* AsMg9N3Sb2 in Cmmm: HSE computed energy band gap 1.7 eV
* Y2GaIrW2O12 in Pc: r²SCAN computed energy band gap 1.4 eV
* BHg23Mg7NaS32 in Cm: HSEsol computed energy band gap 1.3 eV
* PbHg6Al8Te20 in I-4: r²SCAN+rVV10 computed energy band gap 0.5 eV